DFT results

When the (001) surface plane of BaAs3 (P2_1/c, #14) (d_slab = 8.5 Å) is calculated with r2SCAN, the nearest-neighbor distance averaged over all atoms is 2.653 Å, the distance between the top and bottom atomic planes of the slab is 7.689 Å and the shortest nearest-neighbor distance is 2.407 Å.

We ran r2SCAN on the (010) surface plane of RhSc3 (Pnma, #62) (d_slab = 8.4 Å) and found that its nearest-neighbor distance averaged over all atoms is 2.588 Å, its distance between the top and bottom atomic planes of the slab is 7.208 Å and its shortest nearest-neighbor distance is 2.531 Å.

When the (10-10) surface of Sr2CaAg6 (P6/mmm) (7.1 Å film) is calculated with r2SCAN, the nearest-neighbor distance averaged over all atoms is 2.898 Å, the distance between the top and bottom atomic planes of the slab is 4.650 Å and the shortest nearest-neighbor distance is 2.698 Å.

When the (010) surface plane of Ga2Ag5Ba (Immm, #71) (d_slab = 11.3 Å) is calculated with r2SCAN, the nearest-neighbor distance averaged over all atoms is 2.717 Å, the distance between the top and bottom atomic planes of the slab is 9.947 Å and the shortest nearest-neighbor distance is 2.552 Å.

We ran r2SCAN on the (010) surface of La3NTeSe (P21/m) (8.4 Å film) and found that its nearest-neighbor distance averaged over all atoms is 2.627 Å, its distance between the top and bottom atomic planes of the slab is 6.572 Å and its shortest nearest-neighbor distance is 2.135 Å.

When a (10-10) slab of Sn2In3PtY3 (~13 Å thick, indexed on the ordered crystal's axes, outermost Sn replaced by Ge) is calculated with PBEsol, the nearest-neighbor distance averaged over all atoms is 2.848 Å, the thickness between the outermost atoms is 11.10 Å and the distance from a substituent to the closest unsubstituted atom of the slab is 2.756 Å.

When the (110) surface of Ba3SrCa2 (P4/mmm) (13.2 Å film) is calculated with r2SCAN, the nearest-neighbor distance averaged over all atoms is 4.018 Å, the distance between the top and bottom atomic planes of the slab is 10.63 Å and the shortest nearest-neighbor distance is 3.949 Å.

We ran HSE06 on the (100) surface plane of cesium calcium bromide (CsCaBr3) (Cmcm, #63) (d_slab = 6.4 Å) and found that its nearest-neighbor distance averaged over all atoms is 2.986 Å, its distance between the top and bottom atomic planes of the slab is 6.822 Å and its shortest nearest-neighbor distance is 2.763 Å.

We ran r2SCAN on the (101) surface plane of rutile molybdenum dioxide (P4_2/mnm, #136) (d_slab = 5.2 Å) and found that its nearest-neighbor distance averaged over all atoms is 1.871 Å, its distance between the top and bottom atomic planes of the slab is 3.898 Å and its shortest nearest-neighbor distance is 1.845 Å.

We ran r2SCAN on the (010) surface plane of Co2Fe3Mn (Cmmm, #65) (d_slab = 11.9 Å) and found that its nearest-neighbor distance averaged over all atoms is 2.433 Å, its distance between the top and bottom atomic planes of the slab is 10.13 Å and its shortest nearest-neighbor distance is 2.403 Å.

When the (110) surface plane of Sn2NiRuTa2 (I-42d, #122) (d_slab = 8.6 Å) is calculated with r2SCAN, the nearest-neighbor distance averaged over all atoms is 2.519 Å, the distance between the top and bottom atomic planes of the slab is 7.003 Å and the shortest nearest-neighbor distance is 2.442 Å.

We ran r2SCAN on the (001) surface plane of Ti3Zr2C5 (Immm, #71) (d_slab = 7.9 Å) and found that its nearest-neighbor distance averaged over all atoms is 2.177 Å, its distance between the top and bottom atomic planes of the slab is 6.065 Å and its shortest nearest-neighbor distance is 2.161 Å.

We ran r2SCAN on the (110) surface plane of LaMg8 (I4/mmm, #139) (d_slab = 13.6 Å) and found that its nearest-neighbor distance averaged over all atoms is 3.153 Å, its distance between the top and bottom atomic planes of the slab is 11.58 Å and its shortest nearest-neighbor distance is 3.048 Å.

We ran r2SCAN on the (001) surface plane of AuCoHf2 (P2_1/m, #11) (d_slab = 12.2 Å) and found that its nearest-neighbor distance averaged over all atoms is 2.612 Å, its distance between the top and bottom atomic planes of the slab is 10.95 Å and its shortest nearest-neighbor distance is 2.509 Å.

When a (11-20) film of V2IrC (about 7 Å thick (on the ordered crystal's own axes), with Cu for the outermost Ir) is calculated with PBEsol, the nearest-neighbor distance averaged over all atoms is 2.083 Å, the thickness between the outermost atoms is 5.817 Å and the distance from a substituent to the closest unsubstituted atom of the slab is 2.513 Å.

When the (10-10) surface of CaPd4Ga2Al (R-3m) (3.7 Å film) is calculated with r2SCAN, the nearest-neighbor distance averaged over all atoms is 2.539 Å, the distance between the top and bottom atomic planes of the slab is 4.402 Å and the shortest nearest-neighbor distance is 2.351 Å.

When the (11-20) surface plane of NiRu (P3m1, #156) (d_slab = 6.6 Å) is calculated with r2SCAN, the nearest-neighbor distance averaged over all atoms is 2.425 Å, the distance between the top and bottom atomic planes of the slab is 5.185 Å and the shortest nearest-neighbor distance is 2.354 Å.

When the (10-10) surface plane of GaCuU (P6_3/mmc, #194) (d_slab = 15.8 Å) is calculated with PBEsol, the nearest-neighbor distance averaged over all atoms is 2.641 Å, the distance between the top and bottom atomic planes of the slab is 14.55 Å and the shortest nearest-neighbor distance is 2.512 Å.

We ran r2SCAN on the (001) surface plane of In2Zr (I4_1/amd, #141) (d_slab = 6.8 Å) and found that its nearest-neighbor distance averaged over all atoms is 3.059 Å, its distance between the top and bottom atomic planes of the slab is 5.024 Å and its shortest nearest-neighbor distance is 3.014 Å.

We ran r2SCAN on the (110) surface plane of AuY2Mg (P4/mmm, #123) (d_slab = 12.9 Å) and found that its nearest-neighbor distance averaged over all atoms is 3.070 Å, its distance between the top and bottom atomic planes of the slab is 10.46 Å and its shortest nearest-neighbor distance is 2.943 Å.

When the (110) surface plane of GaRh2Mn (Fm-3m, #225) (d_slab = 10.6 Å) is calculated with r2SCAN, the nearest-neighbor distance averaged over all atoms is 2.576 Å, the distance between the top and bottom atomic planes of the slab is 8.657 Å and the shortest nearest-neighbor distance is 2.526 Å.

We ran HSE06 on the (010) surface plane of CdGe2O5 (P-1, #2) (d_slab = 9.9 Å) and found that its nearest-neighbor distance averaged over all atoms is 1.795 Å, its distance between the top and bottom atomic planes of the slab is 9.516 Å and its shortest nearest-neighbor distance is 1.692 Å.

We ran HSE06+D3 on an isolated sheet of Ga6Te5Se (Cm, #8) (1-layer-thick film) and found that its nearest-neighbor distance averaged over all atoms is 2.532 Å, its thickness between the outermost atoms is 5.255 Å, its cell length a is 4.031 Å and its unit cell dimension b is 23.34 Å.

We ran PBEsol on the (001) surface of CrP4 (C2/c) (5.3 Å film) and found that its nearest-neighbor distance averaged over all atoms is 2.191 Å, its distance between the top and bottom atomic planes of the slab is 3.477 Å and its shortest nearest-neighbor distance is 2.187 Å.

When the (100) surface plane of calcium orthostannate (Ca2SnO4) (Pbam, #55) (d_slab = 11.5 Å) is calculated with HSE06, the nearest-neighbor distance averaged over all atoms is 2.124 Å, the distance between the top and bottom atomic planes of the slab is 10.84 Å and the shortest nearest-neighbor distance is 1.961 Å.

We ran r2SCAN on the (11-20) surface plane of Cr4V3 (R3m, #160) (d_slab = 10.1 Å) and found that its nearest-neighbor distance averaged over all atoms is 2.416 Å, its distance between the top and bottom atomic planes of the slab is 8.185 Å and its shortest nearest-neighbor distance is 2.354 Å.

We ran HSE06 on the (110) surface of SnS2 (I-42d) (6.1 Å film) and found that its nearest-neighbor distance averaged over all atoms is 2.423 Å, its distance between the top and bottom atomic planes of the slab is 3.524 Å and its shortest nearest-neighbor distance is 2.373 Å.

We ran r2SCAN on the (100) surface plane of MoTi4HfN6 (C2/m, #12) (d_slab = 9.1 Å) and found that its nearest-neighbor distance averaged over all atoms is 2.042 Å, its distance between the top and bottom atomic planes of the slab is 7.676 Å and its shortest nearest-neighbor distance is 1.917 Å.

When an isolated sheet of BiTe2 (C2/m, #12) (1-layer-thick film) is calculated with r²SCAN+D3(BJ), the nearest-neighbor distance averaged over all atoms is 2.838 Å, the thickness between the outermost atoms is 3.714 Å, the cell length a is 4.470 Å and the unit cell dimension b is 16.60 Å.

When a (110) slab of AlIrRuTi (thickness ≈ 11 Å, In substituted for the outermost Al) is calculated with PBEsol, the nearest-neighbor distance averaged over all atoms is 2.559 Å, the thickness between the outermost atoms is 9.697 Å and the distance from a substituent to the closest unsubstituted atom of the slab is 2.702 Å.

We ran r2SCAN on the (100) surface plane of SnNbHf (I4/mmm, #139) (d_slab = 6.0 Å) and found that its nearest-neighbor distance averaged over all atoms is 2.861 Å, its distance between the top and bottom atomic planes of the slab is 4.367 Å and its shortest nearest-neighbor distance is 2.678 Å.

We ran r2SCAN on the (10-10) surface of Os2B3 (P63/mmc) (7.6 Å film) and found that its nearest-neighbor distance averaged over all atoms is 2.013 Å, its distance between the top and bottom atomic planes of the slab is 5.771 Å and its shortest nearest-neighbor distance is 1.772 Å.